DFT results

Ba5Ga5As (P-6m2)
functional: r2SCAN
enthalpy of formation: -0.68 eV/atom

CoTa4Te4 (Pbam)
functional: r2SCAN+rVV10
enthalpy of formation: -0.41 eV/atom